Calculated properties

crystal	case	functional	remark	G(top) − G(bottom) at 25 °C for the two points that set the ωB97M-V barrier [kJ mol⁻¹]
Si nitride Si-N bond cleavage by HF + H₃O⁺ (Si(OH)₃-NHSiF₃ cluster, water as solvent)	associative reaction path, 1 M etchant as a preformed complex, 3 added explicit waters	B3LYP-D4/C-PCM	this method missed its lab check; ωB97M-V's Si-N barriers are far below those from measured etch rates	54.0